Simulation summary

With r²SCAN+rVV10, we obtain for the reaction O-AlMeCl* + OH → O-AlCl(OH)* + Me (ligand's substitution by a radical; following O-H* + AlMe2Cl → O-AlMeCl* + CH4; the grafted Al is bonded to one O and one OH of the surface) on α-cristobalite SiO2(101) with 4.9 Q3 silanols (single Si-OH) per nm² (1.63 nm² cell) (remark: the saddle may be that of another motion) a zero-point correction to the transition-state energy (relative to the separated reactants) of 0.08 eV.
Calculations on a Zn atom (bonded to 5 O; 3.90 Å from the defect) at an O vacancy holding one H (charge +1; as H on metal; the missing O was bonded to 1 Ga and 3 Zn; nearest metals Ga at 1.7 Å, Zn at 2.2 Å, Zn at 2.3 Å, Zn at 2.6 Å and Zn at 3.4 Å) in a-Ga-Zn-O (cation ratio Ga:Zn = 1:2) with HSE06 on r²SCAN geometries (remark: such values missed their lab check; a learned potential made the glass) yield a quadrupole coupling C_Q of ⁶⁷Zn of -24.2 MHz.
Calculations on an Ir atom (bonded to 6 O) of intact adsorbed Ir(acac)3 on clean Ir(111) (coverage 0.63 per nm²) with r²SCAN ΔSCF on r²SCAN+rVV10 geometries (remark: its lab check passed, but had no case like this; less sure for a transition metal in a compound) yield a core-level Ir 4f7/2 binding energy (from the Fermi level, calibrated to one measured line) of 61.76 eV, a core-level Ir 4f7/2 binding-energy shift (relative to the substrate's own line) of 0.95 eV, an initial-state part of the Ir 4f7/2 shift (relative to the substrate's own line) of -0.15 eV and a final-state (screening) part of the Ir 4f7/2 shift (relative to the substrate's own line) of 1.10 eV.
With DD-PBE0 on HSE06 geometries, we obtain for the nitrogen-hafnium pair (N_O–Hf_Zr) in baddeleyite (zirconium(IV) oxide) (charge +2, spin 1/2, on the O site with 3 Zr at a mean 2.09 Å, about C1 symmetry, nucleus: N with 1 O at 1.38 Å, 1 Zr at 2.16 Å and 1 Hf at 2.24 Å, part of the defect and with the most spin) an isotropic ¹⁴N hyperfine coupling a of 30.5 MHz, an axial ¹⁴N hyperfine coupling b (A∥ = a + 2b) of 39.4 MHz, a quadrupole coupling eQVzz/h of ¹⁴N of -6.77 MHz and a net spin on the atom (in its Voronoi cell) of 0.765 electrons.
Calculations on gaseous TeMe(NEt2) (name: (diethylamido)(methyl)tellurium) with G0W0@ωB97X-D3(BJ)//ωB97X-D3(BJ) (remark: not checked against measurements) yield a binding energy of occupied level 14 (counted from the highest, with levels of like energy grouped) of 20.1 eV, a binding energy of occupied level 15 (counted from the highest, with levels of like energy grouped) of 20.1 eV, a binding energy of occupied level 16 (counted from the highest, with levels of like energy grouped) of 22.7 eV, a binding energy of occupied level 17 (counted from the highest, with levels of like energy grouped) of 22.9 eV, a binding energy of occupied level 18 (counted from the highest, with levels of like energy grouped) of 24.4 eV and a binding energy of occupied level 19 (counted from the highest, with levels of like energy grouped) of 27.5 eV.
With HSE06 on r²SCAN geometries, we obtain for an extra manganese atom in fluorosilicate glass (SiOF) with F content of 7% (mean over cells' lowest sites) (remark: not checked against measurements; the glass is a bond-switching model) a transition level above valence band (+2/+1) of 4.03 eV and a transition level above valence band (+1/0) of 4.26 eV.
With r2SCAN, we obtain for an O atom (bonded to 1 In and 4 Zn; to 1 In and 3 Zn without the defect; 2.58 Å from the defect) at interstitial H (charge -1; as H on metal; nearest metals Zn at 1.6 Å, In at 1.8 Å, Zn at 2.4 Å, Zn at 2.9 Å and Zn at 3.1 Å) in a-In-Zn-O (cation ratio In:Zn = 1:2) (remark: such values missed their lab check; a learned potential made the glass; usually not the lowest form at this charge) a quadrupole coupling C_Q of ¹⁷O of -1.26 MHz and a field-gradient asymmetry η of 0.21.
Calculations on magnesium and silicon co-doped Al0.67Sc0.33N, rocksalt phase, at 4.17% and 4.17% of the cation sites, respectively (stress-free, one quasi-random Al28Sc16Si2Mg2N48 cell) with PBEsol (remark: the same calculation in r2SCAN+rVV10 missed its lab check) yield an energy relative to the wurtzite phase of 37.3 meV per formula unit.
Calculations on the chlorine-boron pair (Cl_C–B_Si) in 4H-carborundum (#186) (4H polytype, charge +1, spin 1/2, on the hexagonal site of C and the quasi-cubic site of Si, about C1 symmetry, nucleus: Cl with 3 Si at 2.20 to 2.48 Å and 1 B at 2.36 Å, part of the defect, 2.48 Å from the atom with the most spin) with DD-PBE0 on HSE06 geometries (remark: the sign means little, as η is near 1) yield a quadrupole coupling eQVzz/h of ³⁵Cl of 18.7 MHz.
With HSE06 on r²SCAN geometries, we obtain for an O atom (bonded to 3 In and 1 Zn; 3.43 Å from the defect) at interstitial H (charge +1; as a hydroxyl; nearest metals In at 2.4 Å, Zn at 2.4 Å, In at 2.7 Å, Zn at 2.7 Å and In at 2.7 Å) in a-In-Zn-O (cation ratio In:Zn = 1:1) (remark: such values missed their lab check; a learned potential made the glass; the sign means little, as η is near 1) a quadrupole coupling C_Q of ¹⁷O of 1.85 MHz.
With HSE06, we obtain for Mg on Hf's site next to Si on Hf's site in HfO2 (Pca21) (charge -1, spin 1/2, about C1 symmetry, nucleus: Hf with 7 O at 2.05 to 2.32 Å, 3.45 Å from the atom with the most spin) (remark: this charge is never the stable one; the electron may be partly the host's own; the isotropic part lacks core polarization) a principal ¹⁷⁷Hf hyperfine value (smallest in size) of -5.36 MHz, a principal ¹⁷⁷Hf hyperfine value (middle in size) of -5.70 MHz and a principal ¹⁷⁷Hf hyperfine value (largest in size) of -5.98 MHz.
With HSE06, we obtain for Ag on Al's site in α-Al2O3 (R-3c) (charge +1, spin 1/2, about C1 symmetry, nucleus: O with 3 Al at 1.83 to 1.94 Å and 1 Ag at 2.07 Å, 2.07 Å from the atom with the most spin) a net p spin on the atom (in its PAW sphere) of 0.199 electrons.
With harmonic transition-state theory on RPBE//rev-vdW-DF2, we obtain for the reaction MoO2F2* → MoO2F* + F* on Mo(110) precovered with 10.7 CO per nm² (1.12 nm² cell) (remark: the barrier may be too high, as the path starts above the reactants' lowest state; the layer rearranges into a higher form than its reference, and a lower one may exist; any barrier to entering the layer is left out; may be too fast, as any rise to the separated fragments isn't counted) a log10 of the reaction probability per collision from the gas (300 °C, if the layer doesn't block it) of -22.7.
With r²SCAN ΔSCF on r²SCAN+rVV10 geometries, we obtain for a Si atom (in Cl5Si2; bonded to 3 Cl and Si) of the adsorbed product of the step Si-H* + Si2Cl6 → Si-Si(SiCl3)Cl2* + HCl (SiCl3 = trichlorosilyl) on H:Si0.5Ge0.5(100)-(2×1) with both atoms of every dimer singly H-terminated (coverage 0.82 per nm²) (remark: not checked against measurements; one random arrangement of the alloy; the product may have lower forms) a core-level Si 2p3/2 binding-energy shift (relative to Si bonded to 3 Cl and Si in gaseous Si2Cl6) of -1.76 eV, an initial-state part of the Si 2p3/2 shift (relative to Si bonded to 3 Cl and Si in gaseous Si2Cl6) of -0.39 eV and a final-state (screening) part of the Si 2p3/2 shift (relative to Si bonded to 3 Cl and Si in gaseous Si2Cl6) of -1.37 eV.
Calculations on gaseous P(OH)(OiPr)2 (name: hydroxydiisopropoxyphosphine) with binary-encounter-Bethe (BEB) theory on Hartree-Fock orbitals with an ωB97M-V threshold (remark: not checked against measurements) yield an electron-impact ionization rate coefficient (Maxwellian electrons, kT = 2 eV) of 3.3e-16 m³/s, an electron-impact ionization rate coefficient (Maxwellian electrons, kT = 3 eV) of 3e-15 m³/s, an electron-impact ionization rate coefficient (Maxwellian electrons, kT = 5 eV) of 2.2e-14 m³/s and an electron-impact ionization rate coefficient (Maxwellian electrons, kT = 10 eV) of 1.3e-13 m³/s.
Calculations on an O atom (bonded to 2 Ga and 1 Zn; 3.64 Å from the defect) at an O vacancy (charge +2; the missing O was bonded to 2 Ga and 1 Zn; nearest metals Ga at 2.0 Å, Ga at 2.4 Å, Zn at 2.9 Å, Ga at 3.0 Å and Zn at 3.7 Å) in amorphous Ga-Zn oxide (Ga:Zn = 2:1) with r2SCAN (remark: not checked against measurements; a learned potential made the glass; includes a lasting rearrangement of the glass; without the cell's charged background, about 0.2 eV higher per unit of positive charge; with the core hole its sign may differ) yield an initial-state O 1s binding-energy shift (relative to its element's mean in the defect-free film) of -0.09 eV and an initial-state O 1s binding-energy shift (relative to the same atom without the defect) of -0.21 eV.
With HSE06 on r²SCAN+rVV10 geometries, we obtain for wz-AlN:Sr,Ge with 8.33% Sr and 8.33% Ge as percentages of all cation sites (stress-free, one quasi-random Al40Sr4Ge4N48 cell, lowest unconstrained path found for polarization reversal in 48 formula units) a calculated band gap (at the transition state) of 3.30 eV.
With PBEsol on HSE06 geometries, we obtain for a palladium-on-gallium substitution (Pd_Ga) in β-gallium sesquioxide (charge -1, spin 1, on the Ga site with 6 O at a mean 2.00 Å, about Cs symmetry, nucleus: O with 2 Ga at 1.80 to 1.89 Å and 1 Pd at 2.16 Å, 2.16 Å from the atom with the most spin, mean of 2 alike) an isotropic ¹⁷O hyperfine coupling a of -37.4 MHz, an axial ¹⁷O hyperfine coupling b (A∥ = a + 2b) of -9.65 MHz, a quadrupole coupling eQVzz/h of ¹⁷O of 4.56 MHz and a net spin on the atom (in its Voronoi cell) of 0.121 electrons.
With r2SCAN, we obtain for Mg at the coincidence boundary between Cu (001) and TiN (001) (one solute atom per 0.83 nm², matched at 13:9 surface cells, rotated by 33.7°, TiN strained by 1.5% and 1.5%) (remark: this method missed its lab check; an idealized interface, with no sites tried inside the TiN) a Rice-Wang change in the work of separation per solute atom (negative if embrittling) (solute on the Cu fracture surface) of -0.14 eV and a change in the work of separation per area (solute on the Cu fracture surface) of -0.03 J/m².
With r²SCAN+rVV10, we obtain for a free-standing (011) film of 8 cation layers cut from polar orthorhombic (Pca21) Hf0.5Zr0.5O2 (polar axis c, Hf and Zr in alternate planes, at -1.5% biaxial strain, bare) (remark: not checked against measurements; it may have no barrier to the lower form; only metastable) a mean cation Bader charge in cation layer 1 (counted from the polarization's positive face) of 2.57 e, a mean cation Bader charge in cation layer 2 (counted from the polarization's positive face) of 2.65 e, a mean cation Bader charge in cation layer 3 (counted from the polarization's positive face) of 2.66 e, a mean cation Bader charge in cation layer 4 (counted from the polarization's positive face) of 2.66 e, a mean cation Bader charge in cation layer 5 (counted from the polarization's positive face) of 2.65 e and a mean cation Bader charge in cation layer 6 (counted from the polarization's positive face) of 2.66 e.
With HISS, we obtain for an O vacancy near the interface of orthorhombic Hf0.5Zr0.5O2(100) on amorphous Al2O3 (4.6 Å into the orthorhombic Hf0.5Zr0.5O2 from interface 2, at a site bonded to 1 Hf + 2 Zr) (remark: one site in one model; shallow levels aren't counted) a stable charge with the Fermi level at the VBM of orthorhombic Hf0.5Zr0.5O2 of 2 e and a stable charge with the Fermi level at the CBM of orthorhombic Hf0.5Zr0.5O2 of -2 e.
With r2SCAN, we obtain for an ordered alloy with Mn on 1 of 16 Cu sites in copper (#225) (neutral Cu15Mn cell of symmetry Im-3m, in tension along [110], other stresses relaxed) a true tensile stress (at 8.1% tensile strain) of 4.87 GPa, a true tensile stress (at 8.8% tensile strain) of 4.69 GPa and a true tensile stress (at 10% tensile strain) of 3.95 GPa.
With r²SCAN+rVV10, we obtain for the etch step *TaOCl + *Cl → TaOCl2(g) (the Ta is an adatom, and takes Cl from the terrace) on Ta(110) at a terrace loading of 0.8 Cl/nm² (1.23 nm² cell) (remark: not checked against measurements) a reaction energy (to the adsorbed products, before desorption) of 0.61 eV and a reaction energy (to the adsorbed product in its lowest form found) of 0.43 eV.
Calculations on the gas-phase oxidative addition Rh(MeC(NMe)2)(CO) + SiH2Cl2 → Rh(MeC(NMe)2)(SiH2Cl)Cl(CO) (Me-amd: N,N'-dimethylacetamidinate) with PBE0-D3(BJ)//ωB97X-D3(BJ) (remark: the same calculation in ωB97M-V missed its lab check on transition metals' reaction enthalpies) yield a reaction enthalpy at 298 K of -142.5 kJ/mol.
With optB88-vdW//rev-vdW-DF2, we obtain for the reaction Ru(CH2CHCHCH2)(PhEt)* → Ru(CH2CHCCH2)(PhEt)* + H* on Ru(10-15) precovered with 1.2 PhEt per nm² (1.69 nm² cell, PhEt: ethylbenzene) (remark: the same calculation in rev-vdW-DF2 missed its lab check on clean surfaces' barriers; it binds differently on the clean surface) an energy of the transition state less that on the clean surface, both relative to the gas of -0.42 eV.
With RPBE on rescaled r²SCAN geometries, we obtain for a free-standing 0.59 nm diameter [100] nanowire of gold dialuminide (#225) (9 atoms per repeat, as Al6Au3) (remark: partly reconstructed from the ideal cut; run without spin, though it may be magnetic) a density of states at the Fermi level of 0.758 states/(eV atom).
With HSE06, we obtain for an N dangling bond backed by three Ga, with the N replaced by S, near the Si3N4/polar GaN interfaces (1.0 Å into the GaN from interface 2, the N face, (000-1), of GaN against Si3N4) (remark: one site in one model; a metastable level; the carrier is trapped on other atoms nearby; this method missed its lab check) a transition level above valence band of GaN (+1/0) of 0.87 eV.
Calculations on HCO/Rh(211) (methylcyclopentadienyl precoverage 1.7 nm⁻²) (1.78 nm² cell) with rev-vdW-DF2 (remark: this method missed its lab check on clean surfaces; the layer rearranges into a lower form than its reference; the clean surface's cell may differ in width) yield a change in adsorption energy from the clean surface (positive if weaker) of -0.02 eV.
With r2SCAN, we obtain for an O atom (bonded to 3 In and 1 Zn; 3.28 Å from the defect) at an O vacancy holding one H (charge +1; as H on metal; the missing O was bonded to 3 In and 1 Zn; nearest metals In at 2.3 Å, In at 2.4 Å, In at 2.4 Å, Zn at 2.7 Å and In at 2.9 Å) in a-In-Zn-O (cation ratio In:Zn = 2:1) (remark: not checked against measurements; a learned potential made the glass; the structure isn't a minimum in HSE06; includes a lasting rearrangement of the glass; without the cell's charged background, about 0.2 eV higher per unit of positive charge; with the core hole its sign may differ) an initial-state O 1s binding-energy shift (relative to its element's mean in the defect-free film) of 0.02 eV and an initial-state O 1s binding-energy shift (relative to the same atom without the defect) of 0.05 eV.
With HSE06, we obtain for the F-decorated •Ge≡Ge_3 center in the near-interface region of a SiO2/Ge(001) stack (1.0 Å into the Ge from interface 2) (remark: one site in one model; the site was built around H, so may be tight; a lower structure may be missing; not checked against measurements) a passivation reaction energy (negative if exothermic) exchanging atoms with F2 molecules (Fermi level at mid-gap of Ge) of -3.20 eV and a passivation reaction energy (negative if exothermic) from HF, releasing 1/2 H2 (Fermi level at mid-gap of Ge) of -0.29 eV.
Calculations on an In atom (bonded to 5 O at 2.09 to 2.23 Å) in amorphous In-Ga-Zn oxide (In:Ga:Zn = 3:2:1) (defect-free, quenched sample 6) with HSE06 on r²SCAN geometries (remark: such values missed their lab check, which had only other elements; a learned potential made the glass) yield a quadrupole coupling C_Q of ¹¹⁵In of -198 MHz.
Calculations on an O vacancy with added N near the interface of Al2O3 on In0.5Ga0.5As(110) (0.3 Å into the amorphous Al2O3 from interface 1, the upper (110) face of In0.5Ga0.5As against Al2O3) with HISS (remark: one site in one model; includes a wider rearrangement of the stack; the carrier is trapped on other atoms nearby; not checked against measurements) yield a binding energy (positive if bound) relative to a free N atom (charge +1 before and after) of 5.29 eV and a binding energy (positive if bound) relative to a free N atom (Fermi level at the VBM of In0.5Ga0.5As) of 5.44 eV.